DFT results

At the PET-OMAD-S (machine-learned potential) level, Sc2AlGaN4 in P3m1 (3 + 3 superlattice) shows an enthalpy of formation of -1.34 eV per atom. According to WC, W₃Ta in #166 (remark: doubtful: it includes the strain energy of another functional's geometry) has an enthalpy of formation of -0.08 eV per atom. According to PBE+D3(BJ), a free-standing 2D crystal of NbSSe has an enthalpy of formation of -0.91 eV per atom. According to PET-MAD-S 1.6 (machine-learned potential), Cs2SnGeBr6 in P4/mmm (2 + 2 superlattice) has an enthalpy of formation of -1.41 eV per atom. According to rev-vdW-DF2, a free-standing 2D crystal of WSeTe has an enthalpy of formation of -0.19 eV per atom. According to WC, arsenic sulfoiodide in #62 (remark: doubtful: it includes the strain energy of another functional's geometry) has an enthalpy of formation of -0.28 eV per atom. According to r2SCAN meta-GGA, NbZrN₂ in #12 has an enthalpy of formation of -1.62 eV per atom. At the GGA-PBE level, GaAlV₂Sc₂As₂ in #6 ((1,1) superlattice) (remark: doubtful: it includes the strain energy of another functional's geometry) shows an enthalpy of formation of -0.46 eV per atom.